Calculated properties

Fe4Ir (I4/m), -1.2% biaxial strain in the (100) plane by PBEsol -> cell volume per atom 11.6 Å³/atom
N2NbY (#156), P3m1 ordering, 12% unlike pairs by PBEsol -> cell volume per atom 12.1 Å³/atom
Pb2Se3 (R-3c), +1% biaxial strain in the (0001) plane by r2SCAN+rVV10 -> cell volume per atom 30.6 Å³/atom
B4CoFe2La2Pt (#21), ε_[001] = +1.5%, uniaxial by PET-MAD-S 1.6 (machine-learned potential) -> cell volume per atom 14.2 Å³/atom
AlAs3Ga3N (#25) by GFN1-xTB (tight binding) -> cell volume per atom 20.1 Å³/atom
Al4CuNi2Pt (#99) by PBEsol -> cell volume per atom 12.7 Å³/atom
Ni8W (#139), ε_[100] = -1.2%, uniaxial by HSE06 -> cell volume per atom 10.9 Å³/atom
Ag8Pd (P-3m1) by EAM (force field) -> cell volume per atom 16.8 Å³/atom